Simulation summary

formula; space group; functional; result
Mn2Pd9Cu; No. 123; r²SCAN+SOC; "Mn orbital moment for magnetization along the c axis 0.013 μ_B; orbital moment per Mn atom (M ∥ a) 0.014 μ_B"
Cr2MnAuN; No. 25; r²SCAN+SOC; "Mn orbital moment for magnetization along the c axis 0.006 μ_B; Mn orbital moment for magnetization along the b axis -0.004 μ_B"
NiPd9Pt2; No. 123; r²SCAN+SOC; "Pt orbital moment for magnetization along the c axis 0.150 μ_B; orbital moment per Pt atom (M ∥ a) 0.182 μ_B"
SrMnRhP2; No. 119; r²SCAN+SOC; "μ_orb of Mn (spins ∥ [1 0 −4]) -0.001 μ_B; μ_orb of P (spins ∥ [1 0 −4]) -0.002 μ_B; Mn orbital moment for magnetization along the b axis 0.022 μ_B; P orbital moment for magnetization along the b axis 0.003 μ_B"
VWSb; I4/mmm; r²SCAN+SOC; V orbital moment for magnetization along the c axis 0.011 μ_B
Fe2CoZnN; No. 123; r²SCAN+SOC; orbital moment per Zn atom (M ∥ a) -0.002 μ_B
Ti2Co2Pd; No. 127; r²SCAN+SOC; Co orbital moment for magnetization along the c axis 0.039 μ_B
C10H8MnN6O4S2; No. 2; r²SCAN+SOC; "μ_orb of Mn (spins ∥ [1 −0.38 −0.52]) -0.003 μ_B; μ_orb of Mn (spins ∥ [0.07 1 −0.48]) -0.001 μ_B"
HfMn4P2; No. 136; r²SCAN+SOC; "Mn orbital moment for magnetization along the c axis 0.031 μ_B; orbital moment per Mn atom (M ∥ a) 0.022 μ_B"
NbFeRuIr; No. 47; r²SCAN+SOC; orbital moment per Fe atom (M ∥ a) 0.046 μ_B
Ti2Fe4Ga3; No. 164; r²SCAN+SOC; "μ_orb of Ti (spins ∥ [−0.08 −0.15 1]) -0.001 μ_B; μ_orb of Ti (spins ∥ [0.50 1 0.03]) -0.008 μ_B"
olivine LiMnPO4; -; r²SCAN+SOC; "orbital moment per Mn atom (M ∥ a) 0.002 μ_B; Mn orbital moment for magnetization along the c axis 0.002 μ_B"
La2VAgN; No. 123; r²SCAN+SOC; "Ag orbital moment for magnetization along the c axis -0.008 μ_B; orbital moment per La atom (M ∥ a) -0.007 μ_B; orbital moment per Ag atom (M ∥ a) -0.004 μ_B"
CsFeP2O7; P21/c; r²SCAN+SOC; "μ_orb of Fe (spins ∥ [−0.79 0 1]) 0.013 μ_B; Fe orbital moment for magnetization along the b axis 0.013 μ_B"
Hf2Fe5GaB2; No. 55; r²SCAN+SOC; "Ga orbital moment for magnetization along the c axis -0.004 μ_B; orbital moment per Hf atom (M ∥ a) -0.010 μ_B; orbital moment per Ga atom (M ∥ a) -0.003 μ_B"
Ta2MnNi9; P4/mmm; r²SCAN+SOC; "Mn orbital moment for magnetization along the c axis 0.017 μ_B; orbital moment per Mn atom (M ∥ a) 0.016 μ_B"